DFT results

formula	case	method	remark	result
F- and NH-bearing amorphous Si₃N₄, restructured, with 1.7 HF/nm² adsorbed	cell area 1.16 nm²	r2SCAN+rVV10	a rebuilt layer, which a real surface needn't reach; one patch of a glass that a learned potential made	average Bader charge on added H atoms coordinated to 1 N 0.41 e; d_H-N (avg.), added H bound to 1 N 1.010 Å
HCl/4H-SiC(112̄0) at 0.9 HCl nm⁻², from the clean surface	cell area 1.07 nm²	r2SCAN+rVV10	-	average Bader charge on added Cl atoms coordinated to 1 Si -0.80 e; d_Cl-Si (avg.), added Cl bound to 1 Si 2.065 Å